Simulation summary

crystal  space group  functional  electron density-of-states effective mass [m0]  valence-band DOS effective mass [m0]  smallest vertical gap to the next band up among states near the conduction band edge [eV]  lightest principal electron mass [m0]  largest principal value of the conduction-band effective mass tensor [m0]  splitting between the spin-up and spin-down conduction band minima [eV]
O<sub>4</sub>SnW  Pnna, No. 52  r²SCAN  4.43  5.80  0.00  0.93  17.46  0.00